Calculated properties

- Tl2TaSBr5 (space group I4mm): evGW@r²SCAN calculated direct gap E_g,dir 4.027 eV